DFT results

r²SCAN predicts that the Al–H complex (Al_{La}–H_{i}) in hexagonal La2O3 (P-3m1) (charge +1, C1 but nearly Cs symmetry, local vibrational mode: the 2nd highest of 7, a bend or wag of H across its bond to O) has a Δω_harm (H→D at the defect) of -220.3 1/cm, a ratio of harmonic wavenumbers before and after replacing the H atom in the defect with deuterium of 1.377 and a Δω_harm (¹⁶O → ¹⁸O at an O site 0.97 Å from the defect H) of -1.0 1/cm.
r²SCAN gives a vacancy of Mo next to interstitial H in 2H-MoS2 (P63/mmc) (2H polytype, at the measured lattice, charge -3, Cs symmetry, local vibrational mode: the highest of 3, mainly a stretch of S-H) (remark: the structure may be metastable in r2SCAN) a Δω_harm (H→D at the defect) of -722.6 1/cm, a ratio of harmonic wavenumbers before and after replacing the H atom in the defect with deuterium of 1.394 and an isotopic shift of the harmonic frequency on replacing ³²S with ³⁴S at one site 1.35 Å from the H atom of the defect of -2.2 1/cm.
r²SCAN predicts that Na on the Ga site (Na_{Ga}) in GaN (charge 0, Cs but nearly C3v symmetry, local vibrational mode: the 2nd highest of 4, mainly a stretch of N-Na, in a phonon gap) (remark: its lab check passed, but had no case like this; a nearby empty level may soften the modes too much) has a Δω_harm (¹⁴N → ¹⁵N at an N site 2.21 Å from the defect Na) of -11.5 1/cm.
r²SCAN gives the Al–C complex (Al_{Zr}–C_{O}) in baddeleyite (ZrO2) (charge +2, at a 3-fold site of O, C1 symmetry, local vibrational mode: the 2nd highest of 2, mainly a stretch of O-C) (remark: its lab check passed, but had no case like this) a harmonic isotope shift ν(¹³C) − ν(¹²C) for substitution of the defect C atom of -25.0 1/cm and a Δω_harm (¹⁶O → ¹⁸O at an O site 1.39 Å from the defect C) of -14.7 1/cm.